First-principles data

Formula; Functional; Remark; Result
ZrO2(101) (tetragonal zirconia type)–Pd(111) interface; r2SCAN+rVV10; this method failed a lab check: a work of adhesion's change between two substrates; "work of separation 1.33 J/m²; work of adhesion (at most twice the metal's surface energy) 1.33 J/m²; contact angle 107 degrees"
Pm-3m NbIr3(110) on top of R3m BaTiO3(11-20); r2SCAN+rVV10; this method failed a lab check: work of separation; work of separation 2.20 J/m²